[r²SCAN] asymmetric 61.9° grain boundary (1 -5 5)/(-7 -1 1) (Σ17) in L12 Zr3Al (remark: not checked against measurements; may depend on the cell's size): grain-boundary energy γ_GB = 0.7 J m-2